| formula | system | theory | result |
|---|---|---|---|
| reactant complex for MoCl5 + cyclo[OSiH2OSiH2OSiH2OSiH2] → Mo(OSiH2OSiH2OSiH2OSiH2Cl)Cl4 in the gas phase | doublet; second reactant: a molecular model of a siloxane ring of four Si; surface modeled: silica | ωB97X-D3(BJ) | Mo-Cl distance (bond that the reaction breaks) 2.31 Å; Mo-Cl Mayer bond order (bond that the reaction breaks) 1.07; Si-O distance (bond that the reaction breaks) 1.70 Å; Si-O Mayer bond order (bond that the reaction breaks) 0.85; Mo-O distance (bond that the reaction forms) 2.28 Å; Mo-O Mayer bond order (bond that the reaction forms) 0.23 |
| hydroxylated m-HfO2(-111), OH_t = 2.3 nm⁻² and OH_br = 2.3 nm⁻² (t = terminal, br = bridging) | reaction O-H* + Ta(NMe2)5 → O-Ta(NMe2)4* + HNMe2 (first ligand exchange), 1.31 nm² simulation cell | r2SCAN+rVV10 | zero-point correction to the activation barrier (from the adsorbed state) -0.06 eV; zero-point correction to the transition-state energy (relative to the separated reactants) -0.07 eV; zero-point correction to the adsorption energy before reaction -0.01 eV; zero-point correction to the reaction energy (from the separated reactants to the separated products) 0.04 eV |